{"compound": "O-site F in amorphous In-Zn mixed oxide ([In]:[Zn] = 2:1)", "method": "r²SCAN", "remark": "a learned potential made the glass; not checked against measurements; the sites that gave a value needn't be typical; some of the neutral vacancies are shallow in r2SCAN, and may ionise in a larger cell", "standard deviation over sites of the Fermi level, counted upwards from the conduction band minimum, at which the ion takes two electrons and parts into a neutral O vacancy and a distant ion (charge +1) [eV]": 0.25}
{"compound": "bare TiN(100)", "system": "one impact of a neutral 25 eV Kr atom, incident along the normal, on a line that passes 1.08 Å from N at the top and 1.12 Å from Ti 0.2 Å below the top, slab at 0 K, depths below the host's highest atom, negative above it", "method": "r²SCAN molecular dynamics", "remark": "one trajectory, not a mean", "depth of the impinging particle after 1.3 fs of simulation time [Å]": -4.05, "depth of the impinging particle after 9.8 fs of simulation time [Å]": -3.40, "depth of the impinging particle after 18.4 fs of simulation time [Å]": -2.75, "depth of the impinging particle after 27.1 fs of simulation time [Å]": -2.10, "depth of the impinging particle after 36.4 fs of simulation time [Å]": -1.46, "depth of the impinging particle after 43.3 fs of simulation time [Å]": -1.09}
{"compound": "amorphous phase of GeSe2", "system": "reaction Ge-Se + HBr → Ge-Br + H-Se of one molecule with one Ge-Se bond, at one Ge–Se–Ge linkage of 94°, 2.44 Å breaking bond selected for a low-energy final state, target Ge bonded to 2 Se, leaving Se to 2 Ge", "method": "rev-vdW-DF2 on r²SCAN+rVV10 geometries", "remark": "not checked against measurements; a learned potential made the glass", "energy of the molecular precursor state relative to the gas-phase molecule plus the empty glass [eV]": -0.13}
{"compound": "MgO", "space_group": "Fm-3m", "system": "Li on Mg's site next to a vacancy of O, charge 0, spin 1/2, about C4v symmetry, nucleus: O with 5 Mg at 2.06 to 2.10 Å and 1 Li at 2.15 Å, 4.78 Å from the atom with the most spin, mean of 4 alike", "method": "HSE06", "¹⁷O A_iso [MHz]": -10.6, "A_dip(¹⁷O) (A∥ = A_iso + 2A_dip) [MHz]": -2.12, "¹⁷O nuclear quadrupole coupling e²Qq/h [MHz]": -0.51, "η": 0.51, "integrated spin magnetization in the atom's Voronoi volume [electrons]": 0.013, "s-projected spin magnetization within the atom's PAW sphere [electrons]": 0.001}
{"compound": "In vacancy near the In-terminated InAs(001)/HfO2 interface", "system": "InAs side of interface 2 between the lower cation-terminated InAs(001) surface and HfO2, depth 0.2 Å, site bonded to 2 As and 3 O", "method": "TASK", "remark": "one site in one model; includes a wider rearrangement of the stack; the defect moves or rebonds away from this site; not converged with the cell's size; the same calculation in HSE06 missed its lab check", "effective U for charge state -2 [eV]": -0.03}
{"compound": "clean Co(0001) surface", "system": "O atom (bonded to C, and to 2 Co of the surface) of intact adsorbed tBuCOOH, adsorbate coverage of 1.19 per nm²", "method": "r²SCAN on r²SCAN+rVV10 geometries", "ground-state q_Bader(O) [e]": -1.25, "final-state Bader charge of O, including the core-hole charge [e]": -0.79, "core-hole-induced increase in the adsorbate's Bader electron count (overestimates CT)": 0.74}
{"compound": "amorphous In-Ga-Zn oxide (In:Ga:Zn = 2:3:1)", "system": "O atom (bonded to 2 In and 1 Ga; 2.92 Å from the defect) at an O vacancy (charge 0; the missing O was bonded to 1 In and 2 Ga; nearest metals In at 1.6 Å, Ga at 1.8 Å, Ga at 2.1 Å, In at 2.9 Å and In at 3.6 Å)", "method": "HSE06 on r²SCAN geometries", "remark": "such values missed their lab check; a learned potential made the glass", "¹⁷O C_Q [MHz]": -4.79}
{"compound": "AlN(0001) with 0.75 F per top-layer Al atom", "system": "surface Al atom (bonded to 3 N and F; 1.8 Å below the adsorbate-free surface's top heavy atom; one of 2 alike) beside intact adsorbed MeOH, adsorbate coverage of 1.00 per nm²", "method": "r²SCAN on r²SCAN+rVV10 geometries", "remark": "the slab has an unscreened polarization field; a bond of the surface opens", "ground-state q_Bader(Al) [e]": 2.42, "final-state Bader charge of Al, including the core-hole charge [e]": 2.65}
{"compound": "amorphous In-Ga-O with In:Ga = 1:2", "system": "O atom (bonded to 1 In and 2 Ga; 3.09 Å from the defect) at interstitial H (charge -1; as a hydroxyl; nearest metals Ga at 2.4 Å, Ga at 2.5 Å, Ga at 2.8 Å, In at 2.9 Å and In at 3.2 Å)", "method": "r²SCAN", "remark": "not checked against measurements; a learned potential made the glass; metals trap two of the electrons, and in HSE06 such forms are almost never as stable as charge +1; includes a lasting rearrangement of the glass; without the cell's charged background, about 0.2 eV higher per unit of positive charge; with the core hole its sign may differ", "initial-state oxygen 1s core-electron binding energy minus its mean value in the film without defects [eV]": -0.30, "initial-state contribution to the O 1s binding energy shift, referenced to the same atom with no defect present [eV]": -0.18}
{"compound": "N vacancy plus F close to the interface between Si3N4 and a polar face of GaN", "system": "a-Si3N4/GaN(0001) Ga-face, interface 1, 1.2 Å into the a-Si3N4", "method": "r²SCAN", "remark": "one site in one model; not checked against measurements", "final-minus-initial energy of the passivation reaction, exchanging atoms with molecular F2, at EF = Ev + Eg/2 of GaN [eV]": -4.66, "passivation energy using HF, liberating 1/2 H2, negative when exothermic, with EF at gap centre of GaN [eV]": -1.84}
{"compound": "BPSG with an atomic ratio B:P:Si = 3:2:14 (modeled as Si28B6P4O75)", "system": "reaction Si-O + H2S → Si-SH + H-O of one molecule with one Si-O bond, scission of a representative 1.62 Å bond, with 4 O around the attacked silicon and 2 Si subtending 143° at the leaving oxygen", "method": "rev-vdW-DF2 on r²SCAN+rVV10 geometries", "remark": "the same calculation in r2SCAN+rVV10 missed its lab check on reaction energies; the glass is a bond-switching model", "net reaction energy E_rxn (reference: molecule in vacuum and empty glass matrix, negative values favorable) [eV]": 1.64}
{"compound": "reaction Al(N(CH3)2)2(dmap)* → Al(N(CH3)2)2* + dmap* on Al-terminated Ni2Al3(10-11)", "system": "dmap: 1-dimethylamino-2-propoxide", "method": "optB88-vdW//rev-vdW-DF2", "remark": "this method puts whole depositions too far uphill", "reaction energy with each species adsorbed separately [eV]": -0.07}
{"compound": "monoclinic hafnium dioxide", "space_group": "P2_1/c", "system": "oxygen-tungsten pair (O_i–W_Hf), charge -1, spin 1/2, about C1 symmetry, nucleus: O with 1 W at 1.96 Å and 3 Hf at 2.18 to 2.83 Å, 1.96 Å from the atom with the most spin", "method": "PBEsol on HSE06 geometries", "¹⁷O A_iso [MHz]": -0.71, "A_dip(¹⁷O) (A∥ = A_iso + 2A_dip) [MHz]": -6.03, "¹⁷O nuclear quadrupole coupling e²Qq/h [MHz]": -3.25, "integrated spin magnetization in the atom's Voronoi volume [electrons]": 0.037}
{"compound": "niobium mononitride", "space_group": "P-6m2", "system": "gallium-for-niobium substitution (Ga_Nb), rich limits from the elemental reference phases or the onset of spontaneous vacancy formation, neglecting secondary compound phases", "method": "optB86b-vdW on r²SCAN geometries", "remark": "not checked against measurements", "solution energy of Ga under Nb-rich conditions, relative to bulk Ga [eV]": 4.08, "solution energy of Ga under N-rich conditions, relative to bulk Ga [eV]": 1.41}
{"compound": "In2O3 (Ia-3) with P on 6.25% of the In sites (1.9×10²¹ cm⁻³)", "system": "periodic array of neutral dopants, site beside 6 O, at the undoped r2SCAN lattice, site symmetry 2", "method": "r²SCAN", "remark": "the same calculation in HSE06 missed its lab check; the host is distorted throughout the cell", "spin-orbit correction to the optical effective mass m*_opt in a rigid-band model of the pristine host at equal electron density [%]": 0.0}
{"compound": "hydroxyl-terminated hexagonal La2O3(0001) with a surface OH density of 10.0 nm⁻²", "system": "Ti atom (in C6H18N3Ti; bonded to 3 N, and to 2 O of the surface) of the adsorbed product of the step O-H* + Ti(NMe2)4 → O-Ti(NMe2)3* + HNMe2, adsorbate coverage of 0.83 per nm²", "method": "PBEsol ΔSCF on r²SCAN+rVV10 geometries", "remark": "its lab check passed, but had no case like this; one of several forms of this termination; the surface is metastable, as it has a lower form; its calibration, in a metal, may not carry over; the product may have lower forms; a little less sure, as it converged slowly; less sure for a transition metal in a compound", "Ti 2p3/2 binding energy (referenced to the vacuum level of the adsorbate-free surface, calibrated to one measured line) [eV]": 459.38}
{"compound": "PF2O(ads) → PF2(ads) + O(ads) on the Rh(100) surface", "method": "harmonic transition-state theory on r²SCAN+rVV10//rev-vdW-DF2", "remark": "the same calculation in rev-vdW-DF2 missed its lab check on barriers", "log10(k1/s⁻¹), forward step, T = 200 °C": -1.8, "log10(k1/s⁻¹), forward step, T = 300 °C": 0.8, "log10(k1/s⁻¹), forward step, T = 400 °C": 2.6, "log₁₀(k_−1/s⁻¹), reverse step, per site with θ = 1 for each reacting adsorbate, T = 300 °C": 3.0}
{"compound": "ZB indium(III) phosphide", "system": "indium on the phosphorus site (In_P), charge 0, spin 1, about C3v symmetry, nucleus: In with 4 P at 2.54 to 2.56 Å, 6.56 Å from the atom with the most spin, mean of 3 alike", "method": "HSE06", "remark": "the isotropic part lacks core polarization", "indium-115 isotropic HFC constant [MHz]": 15.2, "b(¹¹⁵In) (A∥ = a + 2b) [MHz]": 2.07}
{"compound": "gaseous GeH2(NH2)2", "system": "name: diaminogermane", "method": "binary-encounter-Bethe (BEB) theory on Hartree-Fock orbitals with an ωB97M-V threshold", "remark": "this method missed its lab check", "peak total electron-impact ionisation cross-section [Å²]": 9.40}
{"compound": "amorphous In-Ga oxide (In:Ga = 1:1)", "system": "O atom (bonded to 3 In; to 3 In and 1 Ga without the defect; 2.32 Å from the defect) at an O vacancy with one H 3.0 Å away (charge +1; as H on metal; the missing O was bonded to 2 In and 2 Ga; the metals nearest to the vacant site are In at 2.2 Å, Ga at 2.4 Å, Ga at 2.4 Å, In at 2.8 Å and Ga at 3.4 Å)", "method": "HSE06 on r²SCAN geometries", "remark": "such values missed their lab check; a learned potential made the glass; the sign means little, as η is near 1", "¹⁷O C_Q [MHz]": -4.97}
{"compound": "corundum (aluminium oxide)", "system": "nitrogen in an interstitial position (N_i), defect charge +3, concentration 1e20 cm⁻³, carrier-phonon scattering not included", "method": "PBEsol (partly with r²SCAN force constants) + T-matrix and Boltzmann transport", "remark": "the same calculation in r2SCAN missed its lab check on dopants that give free carriers; the defect's scattering is probably a little low", "mean defect-induced phonon scattering rate at 2 THz [ns⁻¹]": 1.8, "mean defect-induced phonon scattering rate at 3 THz [ns⁻¹]": 10, "mean defect-induced phonon scattering rate at 4 THz [ns⁻¹]": 42, "mean defect-induced phonon scattering rate at 6 THz [ns⁻¹]": 320, "mean defect-induced phonon scattering rate at 8 THz [ns⁻¹]": 250, "mean defect-induced phonon scattering rate at 12 THz [ns⁻¹]": 250}
{"compound": "loss of one H atom from adsorbed H2O to the Mo(321) surface, leaving OH* and H*, at a CO precoverage of 9.0 per nm²", "system": "in-plane cell area 1.11 nm²", "method": "harmonic transition-state theory on optB88-vdW//rev-vdW-DF2", "remark": "the same calculation in rev-vdW-DF2 missed its lab check on clean surfaces' barriers; the layer has a lower arrangement that the search missed; the layer rearranges into a higher form than its reference, and a lower one may exist; the search may have missed a lower arrangement of the layer; any barrier to entering the layer is left out", "log10 of the reactive sticking coefficient at 300 °C, neglecting site blocking by the layer": -1.2}
{"compound": "iridium monosilicide", "space_group": "Pnma", "system": "fluorine in an interstitial position (F_i), another low-energy configuration, F with 1 neighboring Si, 1.07 Å from the closest Si site of the perfect crystal", "method": "r²SCAN", "shortest F-Si interatomic distance [Å]": 1.68}
{"compound": "amorphous In-Zn-O with In:Zn = 5:1", "system": "O atom (bonded to 3 In; 3.06 Å from the defect) at interstitial H (charge -1; as H on metal; nearest metals In at 1.8 Å, In at 2.2 Å, In at 2.8 Å, In at 3.0 Å and In at 3.3 Å)", "method": "HSE06 on r²SCAN geometries", "remark": "such values missed their lab check; a learned potential made the glass; the structure isn't a minimum in HSE06; usually not the lowest form at this charge", "¹⁷O C_Q [MHz]": 4.33}
{"compound": "the reaction H2* + Br* → HBr* + H* on Si-terminated HfSi(210) (axes b < c < a)", "method": "harmonic transition-state theory on r²SCAN+rVV10//rev-vdW-DF2", "remark": "the same calculation in rev-vdW-DF2 missed its lab check on barriers; probably too high; no saddle, and the path may rise further", "log10 k_fwd (s⁻¹ per site, unit coverages) at 200 °C": -8.2, "log10 k_fwd (s⁻¹ per site, unit coverages) at 300 °C": -4.3, "log10 k_fwd (s⁻¹ per site, unit coverages) at 400 °C": -1.6, "log₁₀(k_−1/s⁻¹), reverse step, per site with θ = 1 for each reacting adsorbate, T = 300 °C": 8.0}
{"compound": "Ti2AlN", "space_group": "P6_3/mmc", "system": "antimony diffusion via vacancies, Al-site substitutional–vacancy pair, vacancy also on the Al site", "method": "optB86b-vdW on r²SCAN geometries", "remark": "not checked against measurements", "vacancy–solute binding energy, positive for attraction [eV]": 0.40}
{"compound": "RuCp2 adsorbed on diamond(111), with one H on each top C atom", "system": "molecularly adsorbed at 1.14 per nm²", "method": "rev-vdW-DF2//r²SCAN+rVV10", "remark": "not checked against measurements", "Ead (negative values indicate attraction to the surface) [eV]": -0.40}
{"compound": "HNMe2 adsorbed on α-cristobalite SiO2(101) with 4.9 Si-H per nm²", "system": "molecularly adsorbed at 0.61 per nm²", "method": "HSE06-D3//r²SCAN+rVV10", "remark": "not checked against measurements", "Ead (negative values indicate attraction to the surface) [eV]": -0.41}
{"compound": "nickel monoaluminide", "space_group": "Pm-3m", "system": "free-standing [100] nanowire (d = 2.33 nm), 104 atoms per unit cell, composition Al52Ni52", "method": "RPBE on rescaled r²SCAN geometries", "remark": "this method missed its lab check on elements' work functions", "electron work function [eV]": 4.28}
{"compound": "amorphous InGaZnO_x (In/Ga/Zn molar ratio 10/1/1)", "system": "O atom (bonded to 2 In and 1 Ga; 2.77 Å from the defect) at an O vacancy holding one H (charge -1; as H on metal; the missing O was bonded to 2 In and 1 Ga; nearest metals In at 1.6 Å, In at 2.1 Å, Ga at 2.4 Å, Zn at 3.6 Å and In at 3.9 Å)", "method": "HSE06 on r²SCAN geometries", "remark": "such values missed their lab check; a learned potential made the glass; it may ionize in a larger cell; metals trap two of the electrons, and in HSE06 such forms are almost never as stable as charge +1", "¹⁷O C_Q [MHz]": -2.79}
{"compound": "Si(110) with a single hydrogen atom chemisorbed on each first-layer silicon atom", "system": "etch step (*Si)Si(OH)3 + H2O2(g) → *Si(OH) + Si(OH)4(g) (H2O2 breaking the last Si-Si back bond; once the site has reacted with 2 H2O), simulation cell of 1.25 nm²", "method": "r²SCAN+rVV10", "remark": "its k-points omit Γ, so the gap may be too wide", "highest occupied orbital energy of the initial slab on the absolute vacuum scale [eV]": -5.21, "vacuum-referenced lowest unoccupied eigenvalue of the slab prior to the step [eV]": -3.14}
{"compound": "the reaction Cu(acac)2* → Cu(CH3C(O)CHC(CH2)O)(acac)* + H* on Al-terminated θ-CuAl2(001) precovered with 16.4 H per nm²", "system": "1.83 nm² cell, acac: acetylacetonate", "method": "harmonic transition-state theory on optB88-vdW//rev-vdW-DF2", "remark": "the same calculation in rev-vdW-DF2 missed its lab check on clean surfaces' barriers; the surface itself rearranges; the layer rearranges into a higher form than its reference, and a lower one may exist; the barrier may be too high, as the path starts above the reactants' lowest state; may include a further rebuilding of the surface; may be too fast, as any rise to the separated fragments isn't counted", "log10(k1/s⁻¹), forward step, T = 200 °C": -5.1, "log10(k1/s⁻¹), forward step, T = 300 °C": -2.1, "log10(k1/s⁻¹), forward step, T = 400 °C": 0.1}